compound; symmetry; case; method; remark; result
β-Si3N4; P63/m; Tc on Si's site, in its lowest form at each charge; HSE; "the supercell may bias an open shell's anisotropy; not checked against measurements"; "formation energy relative to the unstrained crystal at -1.5% hydrostatic volume strain, defect charge 0 179 meV; formation energy relative to the unstrained crystal at +1.5% hydrostatic volume strain, defect charge 0 -180 meV; strain-induced shift in formation energy under -2% in-plane biaxial strain on (001), charge state q = 0 220 meV; strain-induced shift in formation energy under +2% in-plane biaxial strain on (001), charge state q = 0 -312 meV; formation energy at -1% strain under [100] uniaxial stress relative to the unstrained crystal, charge state 0, energetically most favourable orientation -13 meV; formation energy at +1% strain under [100] uniaxial stress relative to the unstrained crystal, charge state 0, energetically most favourable orientation -89 meV"
θ-tantalum nitride; P-6m2, #187; scandium-for-tantalum substitution; GGA-PBEsol; not checked against measurements; "formation energy change ΔE_form for a -1.5% hydrostatic change in cell volume 24 meV; formation energy change ΔE_form for a +1.5% hydrostatic change in cell volume -31 meV; ΔE_f at -2% biaxial strain in the (001) plane 115 meV; ΔE_f at +2% biaxial strain in the (001) plane -157 meV; formation energy relative to the unstrained crystal at -1% strain under [100] uniaxial stress 25 meV; formation energy relative to the unstrained crystal at +1% strain under [100] uniaxial stress -24 meV"
zinc-blende SiGe; -; osmium-for-silicon substitution, an ordered alloy, in its lowest form at each charge; HSE; "the same atoms are lower as another defect; not checked against measurements"; "formation energy relative to the unstrained crystal at -1.5% hydrostatic volume strain, defect charge 0 2 meV; formation energy relative to the unstrained crystal at +1.5% hydrostatic volume strain, defect charge 0 0 meV; strain-induced shift in formation energy under -2% in-plane biaxial strain on (001), charge state q = 0 -8 meV; strain-induced shift in formation energy under +2% in-plane biaxial strain on (001), charge state q = 0 -8 meV; formation energy change ΔE_form of the defect in charge state 0 (uniaxial stress ∥ [110], -1% strain) -1 meV; formation energy change ΔE_form of the defect in charge state 0 (uniaxial stress ∥ [110], +1% strain) -2 meV"
hexagonal lanthanum oxide; P-3m1, #164; hydrogen interstitial, in its lowest form at each charge; HSE; not checked against measurements; "shift of the defect formation energy on -1.5% hydrostatic volume change, q = +1, Fermi level pinned at the valence band maximum 66 meV; shift of the defect formation energy on +1.5% hydrostatic volume change, q = +1, Fermi level pinned at the valence band maximum -68 meV; strain-induced shift in formation energy under -2% in-plane biaxial strain on (001), q = +1, E_F = E_VBM 194 meV; strain-induced shift in formation energy under +2% in-plane biaxial strain on (001), q = +1, E_F = E_VBM -100 meV; ΔE_form (-1% strain, uniaxial stress ∥ [100], q = +1, E_F at VBM, most stable orientation) 32 meV; ΔE_form (+1% strain, uniaxial stress ∥ [100], q = +1, E_F at VBM, most stable orientation) -28 meV"
diamond (carbon); -; carbon–carbon complex (Cᵢ–Cᵢ), in its lowest form at each charge; HSE; -; "shift of the defect formation energy on -1.5% hydrostatic volume change, q = +1, Fermi level pinned at the valence band maximum 829 meV; shift of the defect formation energy on +1.5% hydrostatic volume change, q = +1, Fermi level pinned at the valence band maximum -807 meV; ΔE_form (-1% strain, uniaxial stress ∥ [110], q = +1, E_F at VBM, most stable orientation) 165 meV; ΔE_form (+1% strain, uniaxial stress ∥ [110], q = +1, E_F at VBM, most stable orientation) -783 meV"
ZnO (zinc oxide); -; ruthenium-for-zinc substitution, in its lowest form at each charge; HSE; not checked against measurements; "shift of the defect formation energy on -1.5% hydrostatic volume change, q = +2, Fermi level pinned at the valence band maximum 135 meV; shift of the defect formation energy on +1.5% hydrostatic volume change, q = +2, Fermi level pinned at the valence band maximum -136 meV; strain-induced shift in formation energy under -2% in-plane biaxial strain on (001), q = +2, E_F = E_VBM 312 meV; strain-induced shift in formation energy under +2% in-plane biaxial strain on (001), q = +2, E_F = E_VBM -331 meV; ΔE_form (-1% strain, uniaxial stress ∥ [100], q = +2, E_F at VBM, most stable orientation) 78 meV; ΔE_form (+1% strain, uniaxial stress ∥ [100], q = +2, E_F at VBM, most stable orientation) -13 meV"
beta-gallium oxide; C2/m, #12; arsenic-for-oxygen substitution, in its lowest form at each charge; HSE; not checked against measurements; "shift of the defect formation energy on -1.5% hydrostatic volume change, q = -1, Fermi level pinned at the valence band maximum 321 meV; shift of the defect formation energy on +1.5% hydrostatic volume change, q = -1, Fermi level pinned at the valence band maximum -314 meV; strain-induced shift in formation energy under -2% in-plane biaxial strain on (001), q = -1, E_F = E_VBM 348 meV; strain-induced shift in formation energy under +2% in-plane biaxial strain on (001), q = -1, E_F = E_VBM -466 meV; strain-induced shift in formation energy for charge state q = -1 with E_F at the valence band maximum, uniaxial stress along [100], ε = -1% 16 meV; strain-induced shift in formation energy for charge state q = -1 with E_F at the valence band maximum, uniaxial stress along [100], ε = +1% -18 meV"
AlN (aluminum nitride); -; silicon–germanium complex (Si_Al–Ge_Al), in its lowest form at each charge; HSE; not checked against measurements; "formation energy relative to the unstrained crystal at -1.5% hydrostatic volume strain, defect charge 0 97 meV; formation energy relative to the unstrained crystal at +1.5% hydrostatic volume strain, defect charge 0 -97 meV; strain-induced shift in formation energy under -2% in-plane biaxial strain on (001), charge state q = 0 -130 meV; strain-induced shift in formation energy under +2% in-plane biaxial strain on (001), charge state q = 0 85 meV; formation energy at -1% strain under [100] uniaxial stress relative to the unstrained crystal, charge state 0, energetically most favourable orientation -34 meV; formation energy at +1% strain under [100] uniaxial stress relative to the unstrained crystal, charge state 0, energetically most favourable orientation 11 meV"
wurtzite GaN; P63mc; Al on Ga's site next to interstitial H, in its lowest form at each charge; HSE; not checked against measurements; "shift of the defect formation energy on -1.5% hydrostatic volume change, q = -1, Fermi level pinned at the valence band maximum 31 meV; shift of the defect formation energy on +1.5% hydrostatic volume change, q = -1, Fermi level pinned at the valence band maximum -32 meV; strain-induced shift in formation energy under -2% in-plane biaxial strain on (001), q = -1, E_F = E_VBM -84 meV; strain-induced shift in formation energy under +2% in-plane biaxial strain on (001), q = -1, E_F = E_VBM -88 meV; ΔE_form (-1% strain, uniaxial stress ∥ [100], q = -1, E_F at VBM, most stable orientation) -52 meV; ΔE_form (+1% strain, uniaxial stress ∥ [100], q = -1, E_F at VBM, most stable orientation) -33 meV"
Si (silicon); -; rhenium interstitial, in its lowest form at each charge; HSE; -; "formation energy relative to the unstrained crystal at -1.5% hydrostatic volume strain, defect charge 0 2 meV; formation energy relative to the unstrained crystal at +1.5% hydrostatic volume strain, defect charge 0 0 meV; strain-induced shift in formation energy under -2% in-plane biaxial strain on (001), charge state q = 0 -12 meV; strain-induced shift in formation energy under +2% in-plane biaxial strain on (001), charge state q = 0 -7 meV; formation energy change ΔE_form of the defect in charge state 0 (uniaxial stress ∥ [110], -1% strain) -4 meV; formation energy change ΔE_form of the defect in charge state 0 (uniaxial stress ∥ [110], +1% strain) -4 meV"
InGaZnO₄ (IGZO); P2/m, #10; lithium–lithium complex (Li_Zn–Li_Zn), with its cations ordered, in its lowest form at each charge; HSE; "the supercell may bias an open shell's anisotropy; not checked against measurements"; "shift of the defect formation energy on -1.5% hydrostatic volume change, q = -1, Fermi level pinned at the valence band maximum -74 meV; shift of the defect formation energy on +1.5% hydrostatic volume change, q = -1, Fermi level pinned at the valence band maximum 53 meV; strain-induced shift in formation energy under -2% in-plane biaxial strain on (001), q = -1, E_F = E_VBM 32 meV; strain-induced shift in formation energy under +2% in-plane biaxial strain on (001), q = -1, E_F = E_VBM -52 meV; strain-induced shift in formation energy for charge state q = -1 with E_F at the valence band maximum, uniaxial stress along [100], ε = -1% 9 meV; strain-induced shift in formation energy for charge state q = -1 with E_F at the valence band maximum, uniaxial stress along [100], ε = +1% -12 meV"
alpha-Al2O3; R-3c; C on Al's site next to N on O's site, in its lowest form at each charge; HSE; not checked against measurements; "shift of the defect formation energy on -1.5% hydrostatic volume change, q = -2, Fermi level pinned at the valence band maximum 259 meV; shift of the defect formation energy on +1.5% hydrostatic volume change, q = -2, Fermi level pinned at the valence band maximum -266 meV; strain-induced shift in formation energy under -2% in-plane biaxial strain on (001), q = -2, E_F = E_VBM 330 meV; strain-induced shift in formation energy under +2% in-plane biaxial strain on (001), q = -2, E_F = E_VBM -872 meV; ΔE_form (-1% strain, uniaxial stress ∥ [100], q = -2, E_F at VBM, most stable orientation) 1 meV; ΔE_form (+1% strain, uniaxial stress ∥ [100], q = -2, E_F at VBM, most stable orientation) -186 meV"
alpha-titanium; -; substitutional aluminum impurity; GGA-PBEsol; this method missed its lab check; "formation energy change ΔE_form for a -1.5% hydrostatic change in cell volume -22 meV; formation energy change ΔE_form for a +1.5% hydrostatic change in cell volume 21 meV; ΔE_f at -2% biaxial strain in the (001) plane -53 meV; ΔE_f at +2% biaxial strain in the (001) plane 47 meV; formation energy relative to the unstrained crystal at -1% strain under [100] uniaxial stress -6 meV; formation energy relative to the unstrained crystal at +1% strain under [100] uniaxial stress 10 meV"
HfO2; Pca21; vacancy of O next to a vacancy of O, in its lowest form at each charge; HSE; not checked against measurements; "shift of the defect formation energy on -1.5% hydrostatic volume change, q = -2, Fermi level pinned at the valence band maximum -13 meV; shift of the defect formation energy on +1.5% hydrostatic volume change, q = -2, Fermi level pinned at the valence band maximum 11 meV; strain-induced shift in formation energy under -2% in-plane biaxial strain on (001), q = -2, E_F = E_VBM -251 meV; strain-induced shift in formation energy under +2% in-plane biaxial strain on (001), q = -2, E_F = E_VBM 75 meV; strain-induced shift in formation energy for charge state q = -2 with E_F at the valence band maximum, uniaxial stress along [100], ε = -1% -103 meV; strain-induced shift in formation energy for charge state q = -2 with E_F at the valence band maximum, uniaxial stress along [100], ε = +1% 85 meV"
bixbyite yttrium oxide; -; silicon-for-yttrium substitution, in its lowest form at each charge; HSE; not checked against measurements; "shift of the defect formation energy on -1.5% hydrostatic volume change, q = +1, Fermi level pinned at the valence band maximum -172 meV; shift of the defect formation energy on +1.5% hydrostatic volume change, q = +1, Fermi level pinned at the valence band maximum 155 meV; change in defect formation energy at -2% biaxial strain in the (001) plane, most favorable orientation, charge state +1, Fermi level at the VBM -286 meV; change in defect formation energy at +2% biaxial strain in the (001) plane, most favorable orientation, charge state +1, Fermi level at the VBM 152 meV; ΔE_form (-1% strain, uniaxial stress ∥ [110], q = +1, E_F at VBM, most stable orientation) -56 meV; ΔE_form (+1% strain, uniaxial stress ∥ [110], q = +1, E_F at VBM, most stable orientation) 7 meV"
bixbyite In2O3; Ia-3; Ni on In's site, in its lowest form at each charge; HSE; "the supercell may bias an open shell's anisotropy; not checked against measurements"; "formation energy relative to the unstrained crystal at -1.5% hydrostatic volume strain, defect charge 0 -160 meV; formation energy relative to the unstrained crystal at +1.5% hydrostatic volume strain, defect charge 0 149 meV; ΔE_f at -2% biaxial strain in the (001) plane, lowest-energy defect orientation, q = 0 -257 meV; ΔE_f at +2% biaxial strain in the (001) plane, lowest-energy defect orientation, q = 0 129 meV; formation energy at -1% strain under [110] uniaxial stress relative to the unstrained crystal, charge state 0, energetically most favourable orientation -79 meV; formation energy at +1% strain under [110] uniaxial stress relative to the unstrained crystal, charge state 0, energetically most favourable orientation 1 meV"